MnSn (space group P2_13, #198) by PET-OMat-S (machine-learned potential) → E_form 0.15 eV per atom
zinc-blende SnC by HSE06@PBE → calculated VBM–CBM gap 1.47 eV
orthorhombic perovskite BaTiO3 by GW (G0W0@LDA) → calculated minimum direct band gap 4.643 eV; vs measured: BaTiO3 (tetragonal, P4mm): smallest direct gap 3.13 eV (single crystal, 298 K, from k^2 extrapolation, optical absorption edge)
ScIn3Ga2As6 (space group Cm, #8) by PET-OMAD-S+D3(BJ) (machine-learned potential) → E_form -0.24 eV per atom
SiGe (space group P3m1, #156) by DFT-LDA → incompressibility 86 GPa
Pt3NiAl4 (space group R3, #146), -1% [1-100] uniaxial strain by DFT (PBEsol) (remark: doubtful) → density of electronic states g(E) within roughly 0.2 eV on either side of the Fermi level 0.189 states/eV per atom
Zn2STe (space group P-4m2) by DFT (PBEsol) → calculated minimum direct band gap 0.874 eV
InGaTe2 (space group P4/mmm, #123) by PW91 → incompressibility 44 GPa
Na2Pt (space group P6_3/mmc, #194), +0.5% isotropic strain within the (10-10) plane by DFT-LDA → mean atomic volume 19.3 Å³/atom
Cs4SnS4 (space group P-43m, #215), uniaxial [110] strain of +1.5%, laterally clamped by DFT (PBE) → E_strain 0.332 meV/atom, σ (uniaxial, tension positive) 0.234 GPa
Li4YTaO6 (space group C2, #5), +2.4% [100] uniaxial strain by DFT (PBEsol) → longest center-to-vertex distance in the O coordination polyhedron 2.492 Å, mean ε_trans -0.443 %
4H-Ag, uniaxial [1-100] strain of +1.5%, laterally clamped by MACE-MPA-0 (machine-learned potential) → lowest optical-branch frequency at the BZ center (negative for an imaginary mode) 44.42 cm⁻¹